Calculations on atomic I adsorbed on Si-terminated C54-TiSi2(111) with optB88-vdW//rev-vdW-DF2 (remark: the same calculation in rev-vdW-DF2 missed its lab check) yield an adsorption energy (negative values indicate binding) of -2.44 eV and a formation energy referenced to gas-phase HI and H₂ of -1.36 eV.
Calculations on Hf(NEtMe)4 adsorbed on hydroxylated monoclinic ZrO2(-111), with 4.5 bridging OH per nm² (coverage 0.75 per nm², intact) with rev-vdW-DF2//r²SCAN+rVV10 (remark: not checked against measurements; at best metastable, as a reacted form is lower in r2SCAN+rVV10; a bond of the surface opens) yield an E_ads (negative for stable adsorption) of -1.56 eV.
With r²SCAN+rVV10//rev-vdW-DF2, we obtain for adsorbed N(CH₃)₃ on Ni(111) (remark: the same calculation in rev-vdW-DF2 missed its lab check) an adsorption energy (negative values indicate binding) of -1.29 eV and a formation energy (gas-phase references: CH₄, NH₃, H₂) of 1.67 eV.
With ωB97M-V//r²SCAN+rVV10, we obtain for ZrCp(NMe2)3 adsorbed on hydroxylated monoclinic HfO2(-111), with 2.3 terminal OH and 2.3 bridging OH per nm² (coverage 0.76 per nm², intact) (remark: not checked against measurements) an E_ads (negative for stable adsorption) of -1.71 eV.
Calculations on SiH₄ on the α-cristobalite SiO₂(101) facet with 4.9 Si–CH₃ moieties per nm² (coverage 0.61 per nm², intact) with RPA+rSE@PBEsol//r²SCAN+rVV10 (remark: not checked against measurements) yield an E_ads (negative for stable adsorption) of -0.16 eV.
Calculations on GaMe3 adsorbed on AlN(0001), with NH2 on three in four of the top Al atoms and NH3 on the rest (coverage 1.00 per nm², intact) with RPBE-D3//r²SCAN+rVV10 (remark: not checked against measurements; the slab has an unscreened polarization field) yield an E_ads (negative for stable adsorption) of -0.69 eV.
With r²SCAN+rVV10, we obtain for RuO₄ on a distorted clean cubic TaN(100) surface (coverage 0.65 per nm², intact) (remark: this method missed its lab check; partly dissociated, with a bond stretched by over 18%; the thin slab distorts; the surface is metastable, as it has a lower form; a bond of the surface opens) an E_ads (negative for stable adsorption) of -12.13 eV.
Calculations on atomic I adsorbed on Si-terminated ZrSi2(021) (axes c < a < b) with RPBE//rev-vdW-DF2 (remark: the same calculation in rev-vdW-DF2 missed its lab check) yield an adsorption energy (negative values indicate binding) of -2.42 eV and a formation energy referenced to gas-phase HI and H₂ of -1.39 eV.